First-principles data

When SnWO<sub>5</sub> (I4mm) is calculated with DFT-PBEsol (remark: doubtful: it includes the strain energy of another functional's geometry), the energy of formation is -1.65 eV/atom.
When MgHfFe<sub>2</sub>Pt<sub>2</sub> (Imm2) (biaxially strained by -1% in the (001) plane) is calculated with DFT-PBE, the density of states within about 0.2 eV of the Fermi level is 0.730 states/eV per atom, the spin polarisation near the Fermi level is -30.34 %, the largest spin moment on one atom is 2.392 μB, the energy relative to the unstrained cell is 2.611 meV/atom and the mean in-plane stress, positive in tension is -2.590 GPa.
When ordered Ba<sub>0.5</sub>Ca<sub>0.5</sub>Hf<sub>0.5</sub>Zr<sub>0.5</sub>O<sub>3</sub> (I-4) (biaxially strained by -1% in the (100) plane) is calculated with DFT-PBEsol (remark: doubtful), the hole mass (harmonic mean over directions) is 1.272 m_e.
We ran DFT (LDA) on hexagonal Sn₃ReS₈ (P-6m2, no. 187) (remark: doubtful: it includes the strain energy of another functional's geometry) and found that its energy of formation is -0.25 eV/atom.